- (01-12) InF3, reaction InI2* + F* + SiI4(g) → InI3* + SiFI3(g) at a top In atom (originally bonded to 6 F), 1.17 nm² surface cell: HSE06-D3(BJ)//r²SCAN+rVV10 (remark: not checked against measurements; a state may be metastable) reaction energy of the ligand's uptake -0.38 eV